DFT results

Nb substituted at the Ta position in non-crystalline Ta50N32O18, mean over sites; r2SCAN meta-GGA (remark: not checked against measurements; a learned potential made the glass); E_sub with μ_Nb and μ_Ta set to the bulk elements -0.13 eV
H-Ge(100) surface (2×1, 1 H on each dimer atom), etch step (*Ge)2(*GeH)Ge• + HCl(g) → (*Ge)2(*GeH)GeCl + H(g) (the dangling bond taking Cl from HCl), 1.28 nm² cell; rev-vdW-DF2//r2SCAN+rVV10 (remark: r2SCAN+rVV10 missed its lab check on barriers; semilocal DFT tends to lower or remove radicals' barriers); intrinsic activation barrier (referenced to the adsorbed reactants) 1.12 eV; transition-state energy minus the sum of the isolated reactant energies 0.88 eV; reverse barrier from the adsorbed products -0.02 eV; overall Ea (max. rise from any state to a later one, incl. desorption) 1.17 eV
bare tetragonal SrTiO3(001), TiO2-ended, ordered monolayer of C6H6O (R-OH → RO* + H*, R = phenyl, H* on a surface anion), 3.3 molecules per nm², 1 per cell; rev-vdW-DF2 (remark: not checked against measurements); energy change per molecule on reaction of the gas with the uncoated surface (negative if energy is released) -1.71 eV; ΔE_rxn per unit area (vs uncoated surface + gas, negative if exothermic) -5.6 eV/nm²
Ir in Fm-3m, No. 225, chlorine-oxygen complex with each atom occupying its own iridium vacancy in an off-centre position, 108-site supercell, 2.69 Å apart, on lattice sites 2.72 Å apart, sharing no host neighbours, Cl beside 4 Ir, O beside 3 Ir; r2SCAN meta-GGA; closest O-Ir contact 1.99 Å; displacement of O from the ideal lattice site 1.19 Å
uncovered (0001) face of cobalt, surface Co atom (bonded to 9 Co, and to O of the adsorbate; 0.1 Å above the adsorbate-free surface's top heavy atom; one of 2 alike) beside intact adsorbed tBuCOOH, coverage 1.19 per nm²; PBEsol ΔSCF on r2SCAN+rVV10 geometries (remark: its lab check passed, but had no case like this; its calibration, in a metal, may not carry over; about the mean of a spin-split line); Co 2p3/2 core-level binding energy (CLBE, Fermi-level reference, aligned to one measured peak) 778.11 eV
amorphous In-Ga-Zn oxide (In:Ga:Zn = 3:2:1), O atom (neighbours Ga at 1.85 Å (which has 4 O), In at 2.05 Å (5 O), In at 2.12 Å (6 O)), defect-free, quenched sample 4, 1 eV broadening, energy scale calibrated to ZnO's measured peak; r2SCAN with a full core hole (remark: not checked against measurements; a learned potential made the glass); peak absorption cross section at the oxygen K edge (1st peak out of 2) 0.88 Mb; cross section at the 2nd of 2 maxima in the O K-edge NEXAFS 0.88 Mb
clean (001) surface of silicon with 2×1 periodicity, reaction H2S(g) → SH* + H* (dissociative adsorption) at facing atoms of two dimer rows (bare Si and bare Si), 2.36 nm² cell; transition-state theory on HSE06-D3(BJ)//r2SCAN+rVV10 (remark: r2SCAN+rVV10 missed its lab check on barriers; a state with two lone dangling bonds may have a lower, spin-polarized form); log10 k (s⁻¹) for barrier crossing from the adsorbed state, 400 °C 11.0; log10 k (s⁻¹) for barrier crossing from the adsorbed state, 600 °C 11.3; log10 k (s⁻¹) for barrier crossing from the adsorbed state, 800 °C 11.6; log10 k (s⁻¹) for barrier crossing from the adsorbed state, 1000 °C 11.8
amorphous indium gallium zinc oxide with an atomic ratio of In:Ga:Zn = 5:1:3, O atom (bonded to 2 In and 2 Zn; 2.80 Å from the defect) at an O vacancy (charge +2; the missing O was bonded to 2 In and 2 Zn; nearest metals In at 2.1 Å, Zn at 2.4 Å, In at 2.5 Å, Zn at 2.7 Å and Zn at 2.9 Å); LAK on r2SCAN geometries (remark: such values missed their lab check; a learned potential made the glass; includes a lasting rearrangement of the glass); oxygen-17 quadrupolar coupling C_Q 2.19 MHz
amorphous InZnO_x (In/Zn = 1/1), O atom (neighbours Zn at 1.96 Å (which has 4 O), In at 2.09 Å (4 O), In at 2.14 Å (6 O), Zn at 2.22 Å (5 O)), defect-free, quenched sample 5, 1 eV broadening, energy scale calibrated to ZnO's measured peak; LAK with a full core hole on r2SCAN geometries (remark: not checked against measurements; a learned potential made the glass); peak absorption cross section at the oxygen K edge (1st peak out of 2) 0.90 Mb; cross section at the 2nd of 2 maxima in the O K-edge NEXAFS 0.35 Mb
amorphous In-Zn oxide (In:Zn = 1:3), O atom (bonded to 1 In and 2 Zn; 2.95 Å from the defect) at an O vacancy holding one H (charge +1; as H on metal; the missing O was bonded to 1 In and 3 Zn; nearest metals Zn at 2.0 Å, Zn at 2.1 Å, In at 2.4 Å, Zn at 2.8 Å and Zn at 3.4 Å); LAK on r2SCAN geometries (remark: such values missed their lab check; a learned potential made the glass; the sign means little, as η is near 1); oxygen-17 quadrupolar coupling C_Q -3.43 MHz
reaction Mo(N(CH3)2)4(NH3)* → Mo(N(CH3)2)3(NH3)* + N(CH3)2* on Mo/N-terminated β-Mo2N(001); RPBE//rev-vdW-DF2 (remark: only an estimate, as no saddle converged); barrier height from the adsorbed reactant to the transition state 0.31 eV
hexagonal BN, beryllium–silicon defect pair (Be_B–Si_B), at the measured lattice, charge +1, spin 1/2, about C1 symmetry, nucleus: Be with 3 N at 1.55 to 1.58 Å, part of the defect, 1.58 Å from the atom with the most spin; DD-PBE0 on HSE06 geometries; isotropic ⁹Be HFCC a_iso 3.90 MHz; axial hyperfine constant (A∥ − a_iso)/2 of the ⁹Be nucleus -1.05 MHz; quadrupole interaction constant eQV_zz/h for ⁹Be 2.38 MHz; Voronoi atomic spin population ρ 0.001 electrons